First-principles data

Mo(110) with a (2×1) half-layer of O in threefold hollows, band of the rock of CH3 bonded to N (the highest in wavenumber of 4 such; one mode per cell) at the reacting site after the step SiMe3(NMe2) → SiMe3* + NMe2*, 1.1 nm² cell by DFT-PBEsol (remark: not checked against measurements; the product may have lower forms) => surface-normal component of the infrared intensity per cell 1.6 km/mol
silicon (111) surface terminated with one OH group per outermost atom, band of the bend of OH bonded to Si (mixed with the motion of the slab's own bonds; Si-O stretch of OH bonded to Si; 9 modes per cell), 1.2 nm² cell by DFT-PBEsol (remark: not checked against measurements; an idealized termination; rough, from few k-points) => I_IR per cell (in-plane, x + y) 790 km/mol
amorphous InGaZnO4 with 6.9 OH per nm², band of the torsion of OH bonded to Ga (one mode per cell) at the reacting site before the step O-H* + HfCl4 → O-HfCl3* + HCl, 1.2 nm² cell by DFT-PBEsol (remark: not checked against measurements; one small patch, and a learned potential made the glass) => surface-normal component of the infrared intensity per cell 0.3 km/mol
hydroxylated α-cristobalite SiO2(101) (single silanols, 4.9 OH/nm²), band of the symmetric C-H stretch of CH3 bonded to O (3 modes per cell) at the reacting site before the step O-Hf(OMe)3* + H2O → O-Hf(OH)(OMe)2* + MeOH (earlier: Hf(OMe)4 monomer binds at O-H and loses OMe as MeOH), 1.6 nm² cell by rev-vdW-DF2 (remark: not checked against measurements) => surface-normal component of the infrared intensity per cell 76 km/mol
bare Si0.5Ge0.5(001)-2×1, band of the bend of SiH bonded to two Ge and Si (the higher in wavenumber of 2 such; one mode per cell) at the reacting site after the step BH3(g) → BH2* + H* (at the two atoms of one dimer (bare Si and bare Si)), 2.5 nm² cell by r2SCAN+rVV10 (remark: not checked against measurements; the product may have lower forms) => surface-normal component of the infrared intensity per cell 0.0 km/mol
hydroxylated α-Al2O3(0001) (15.3 bridging OH/nm²), band of the bend of OH bonded to two Al and Ru (mixed with the bend of OH bonded to two Al; the highest in wavenumber of 3 such; one mode per cell) at the reacting site after the step O-H* + Ru(EtCp)2 → O-Ru(EtCp)* + EtCpH, 1.4 nm² cell by r2SCAN+rVV10 (remark: not checked against measurements; the product may have lower forms) => surface-normal component of the infrared intensity per cell 13 km/mol
(0001) surface of β-Si3N4 bearing 6.0 NH2 and 6.0 NH per square nanometer, band of the symmetric N-H stretch of weakly hydrogen-bonded NH2 bonded to Hf and Si (one mode per cell) at the reacting site after the step N-H* + HfCl4 → N-HfCl3* + HCl, 1.5 nm² cell by DFT-PBEsol (remark: not checked against measurements; the product may have lower forms) => surface-normal component of the infrared intensity per cell 1.0 km/mol
bare Ru(0001), band of the wag of CH2 bonded to C and two Ru (mixed with the twist of CH2 bonded to C and two Ru; the higher in wavenumber of 2 such; one mode per cell) at the reacting site after the step Et* → CH2=CH2* + H* (earlier: Et is adsorbed alone), 1.0 nm² cell by r2SCAN+rVV10 (remark: not checked against measurements; the product may have lower forms) => surface-normal component of the infrared intensity per cell 0.1 km/mol
amorphous HfO2 with 6.7 OH/nm², band of the O-H stretch of hydrogen-bonded OH bonded to Hf (one mode per cell) at the reacting site before the step O-H* + MoO2Cl2 → O-MoO2Cl* + HCl, 1.2 nm² cell by rev-vdW-DF2 (remark: not checked against measurements; one small patch, and a learned potential made the glass) => surface-normal component of the infrared intensity per cell 36 km/mol
bare rhodium (111) substrate, band of the symmetric Hf-Cl stretch of Cl bonded to Hf and Rh (one mode per cell) at the reacting site after the step HfCl4 → HfCl3* + Cl*, 1.0 nm² cell by rev-vdW-DF2 (remark: not checked against measurements; the product may have lower forms) => surface-normal component of the infrared intensity per cell 2.4 km/mol
4H-SiC(0001) slab with one OH adsorbed on every first-layer Si atom, band of the Si-O stretch of O bonded to Hf and Si (mixed with the Si-O stretch of OH bonded to Si; one mode per cell) at the reacting site after the step O-H* + HfCl4 → O-HfCl3* + HCl, 1.0 nm² cell by rev-vdW-DF2 (remark: not checked against measurements; an idealized termination; the product may have lower forms) => surface-normal component of the infrared intensity per cell 190 km/mol
fluorinated wurtzite ZnO(10-10), with 11.9 F per nm², band of the antisymmetric Zn-F stretch of F bonded to three Zn (mixed with the skeletal bend at Zn bonded to four F and O; skeletal bend at Zn bonded to two F and two O; 10 modes per cell), 1.3 nm² cell by rev-vdW-DF2 (remark: not checked against measurements; less sure, as it couples to atoms that were held) => surface-normal component of the infrared intensity per cell 12 km/mol
Ir(111) with a (2×2) O adlayer at quarter-monolayer coverage in fcc hollows, band of the C-C stretch of CH bonded to two C and Ir (mixed with the bend of CH bonded to two C and Ir; the lower in wavenumber of 2 such; one mode per cell) at the reacting site after the step RuCp2 → Ru(C5H5)* + C5H5*, 1.0 nm² cell by rev-vdW-DF2 (remark: not checked against measurements; the product may have lower forms) => surface-normal component of the infrared intensity per cell 0.2 km/mol
AlN(10-10), with one NH2 on each top Al and one H on each top N, band of the bend of NH bonded to three Al (4 modes per cell) at the reacting site before the step N-H* + HfCl4 → N-HfCl3* + HCl, 0.9 nm² cell by r2SCAN+rVV10 (remark: not checked against measurements) => surface-normal component of the infrared intensity per cell 2.4 km/mol